Computed values

formula  system  method  remark  shift in work function (ΔΦ) caused by the surface modification [eV]
F-covered NiAl(110) at a coverage of 17.3 F atoms/nm², starting from the clean surface  lateral cell area of 0.92 nm²  rev-vdW-DF2//r²SCAN+rVV10  a rebuilt layer, which a real surface needn't reach; r2SCAN+rVV10 missed its lab check on level shifts  0.87